Calculated properties

| Formula | Symmetry | Theory | Result |
|---|---|---|---|
| hexagonal LiGeSb | P6_3mc | r2SCAN | D(E) averaged from about 0.2 eV below to about 0.2 eV above EF 0.108 states/eV per atom |
| rhombohedral Hf2AlC | R-3m | PBEsol+SOC | D(E) averaged from about 0.2 eV below to about 0.2 eV above EF 0.290 states/eV per atom; average vF 5.473 10⁵ m/s |